{"formula": "Pt2B", "sg": "P-3m1, #164", "xc": "GGA-PBE", "E_f [eV atom⁻¹]": -0.16}
{"formula": "LiScSi2O6", "sg": "Pbcn, #60", "xc": "DD-r2SCANH", "theoretical energy band gap [eV]": 9.16}
{"formula": "AlWCl8", "sg": "Cmcm, #63", "xc": "r2SCAN+U+rVV10", "atomic volume [Å3/atom]": 26.2}
{"formula": "TiAl3", "sg": "P63/mmc", "xc": "GGA-PBE", "shear modulus [GPa]": 65, "E [GPa]": 161, "measured": "TiAl3 (tI8, I4/mmm): shear modulus 93 GPa (polycrystal, average of single-crystal constants); TiAl3 (I4/mmm): Young's modulus 215 GPa"}
{"formula": "manganese(II) chloride", "sg": "P42/mnm, #136", "xc": "PBE, unrelaxed", "avg. AM spin splitting (DFT-PBE) [eV]": 0.108, "largest altermagnetic splitting between spin-up and spin-down bands in PBE [eV]": 0.50, "highest magnetic moment on any atomic site at the PBE level [μB]": 4.33}
{"formula": "LaVO2N", "sg": "P212121, #19", "xc": "GGA-PBEsol", "E_f [eV atom⁻¹]": -2.50}
{"formula": "Ta4CN3", "sg": "R3m, #160", "xc": "r²SCAN", "atomic volume [Å3/atom]": 10.9}
{"formula": "TiFeRh2", "sg": "Fm-3m", "xc": "r²SCAN", "magnetic moment per atom [Bohr magnetons per atom]": 1.08}
{"formula": "manganese fluorosilicate", "sg": "P-31c, #163", "xc": "r2SCAN+U", "maximum local moment m_max [μB]": 4.31, "spontaneous magnetization [T]": 0.00, "energetic preference for ferromagnetism over the lowest-lying alternative ordering [meV per magnetic atom]": -0.7}
{"formula": "rubidium hexafluorozirconate", "sg": "P-3m1, #164", "xc": "r²SCAN", "electronic part of the relative permittivity at the r²SCAN level": 2.16}
{"formula": "LiBa2AlSi2", "sg": "Pmm2", "xc": "r²SCAN", "E_f [eV atom⁻¹]": -0.41}
{"formula": "Eu(OH)Br2", "sg": "P21/m, #11", "xc": "r²SCAN", "E_f [eV atom⁻¹]": -1.89}
{"formula": "cesium hexafluorobromate", "sg": "P63mc, #186", "xc": "GGA-PBE", "E_f [eV atom⁻¹]": -1.50}
{"formula": "cobalt antimony sulfide", "sg": "R3m, #160", "xc": "r²SCAN", "remark": "the magnetic order is undecided", "magnetic moment per atom [Bohr magnetons per atom]": 0.00}
{"formula": "LaCuZnAs2", "sg": "P3m1, #156", "xc": "GGA-PBE", "crystallographic density D_x [g cm⁻³]": 6.45, "E_compound − E_competing phases [meV atom⁻¹]": 6, "cohesive energy [eV atom⁻¹]": 3.68}
{"formula": "Li2CoO3", "sg": "C2/m, #12", "xc": "r2SCAN+U", "magnetic moment per atom [Bohr magnetons per atom]": 0.00}
{"formula": "Ba2ScVO6", "sg": "Fm-3m, #225", "case": "gap: HSE06, wavelength: 589, thickness: 500", "xc": "r2SCAN+rVV10 with independent particles and HSE06's gap", "high-frequency dielectric constant ε_∞ in the independent-particle approximation": 5.53}
{"formula": "Y7Fe14Co8", "sg": "Fm-3m, #225", "xc": "r²SCAN", "atomic volume [Å3/atom]": 15.9}
{"formula": "AuAc3O6", "sg": "P2/m", "xc": "r²SCAN", "magnetic moment per atom [Bohr magnetons per atom]": 0.00}
{"formula": "Ca2RuH6", "sg": "Fm-3m, #225", "xc": "r²SCAN", "atomic volume [Å3/atom]": 10.3}
{"formula": "Ba2SrI3Br3", "sg": "P-6, #174", "xc": "r2SCAN+rVV10", "E_f [eV atom⁻¹]": -2.30}
{"formula": "KCo2Sb2", "sg": "I4/mmm, #139", "xc": "r²SCAN", "atomic volume [Å3/atom]": 22.3}
{"formula": "chalcopyrite cadmium germanium arsenide", "xc": "GGA-PBEsol", "magnetic moment per atom [Bohr magnetons per atom]": 0.00}
{"formula": "BaLaMgTaO6", "sg": "I-4, #82", "xc": "r²SCAN", "magnetic moment per atom [Bohr magnetons per atom]": 0.00}
{"formula": "Ir2BeGa", "sg": "Fm-3m, #225", "case": "spin-paired calculation", "xc": "r²SCAN", "theoretical energy band gap [eV]": 0.00}
{"formula": "Rb2KAgF6", "sg": "I4/m, #87", "xc": "r²SCAN", "atomic volume [Å3/atom]": 18.4}
{"formula": "KAg2VS4", "sg": "I-42m", "xc": "GGA-PBE", "magnetic moment per atom [Bohr magnetons per atom]": 0.00}
{"formula": "RbMgAlF6", "sg": "Imma, #74", "xc": "r²SCAN", "theoretical energy band gap [eV]": 7.59}
{"formula": "BaTa2O6", "sg": "Pbam", "xc": "G0W0 with spin-orbit coupling", "theoretical energy band gap [eV]": 4.77, "measured": "BaTa2O6 (orthorhombic): band gap 4.1 eV"}
{"formula": "copper(I) bromide", "sg": "Fddd, #70", "xc": "rev-vdW-DF2", "crystallographic density D_x [g cm⁻³]": 5.41, "E_compound − E_competing phases [meV atom⁻¹]": 91, "measured": "CuBr (F-43m): density 5.05 g/cm³"}
{"formula": "YPt3", "sg": "P63/mmc, #194", "xc": "GGA-PBE", "magnetic moment per atom [Bohr magnetons per atom]": 0.00}
{"formula": "MgMn2Co6Ge4", "sg": "P6/mmm, #191", "xc": "r²SCAN", "magnetic moment per atom [Bohr magnetons per atom]": 0.00}